According to r2SCAN+rVV10, a neutral Cr-on-Cu antisite in CuCr2O4 (Fd-3m) (28-atom cell) has a mean density of states in a window of roughly ±0.4 eV centred on EF of 0.413 states/eV per atom, a spin polarization near the Fermi level of 98.96 %, a total spin magnetic moment of the cell of 25 Bohr magnetons and a max. atomic spin moment ms of 2.525 Bohr magnetons.
At the vdW-DF-cx level, In2CuMnS4 (I-42m) shows a mean density of states in a window of roughly ±0.4 eV centred on EF of 0.331 states/eV per atom, a spin polarization near the Fermi level of -66.98 % and a max. atomic spin moment ms of 3.830 Bohr magnetons.
At the rev-vdW-DF2 level, Cr replacing Fe (Cr_Fe) in Heusler Co2FeSi (1 in every 8 substituted) shows a mean density of states in a window of roughly ±0.4 eV centred on EF of 1.077 states/eV per atom, a spin polarization near the Fermi level of -59.76 %, a total spin magnetic moment of the cell of 41.73 Bohr magnetons and a max. atomic spin moment ms of 2.689 Bohr magnetons.
According to GFN1-xTB (tight binding), a neutral Mo vacancy (V_Mo) in Chevrel-phase YMo6Se8 (supercell size: 30 atoms) has a mean density of states in a window of roughly ±0.4 eV centred on EF of 0.808 states/eV per atom.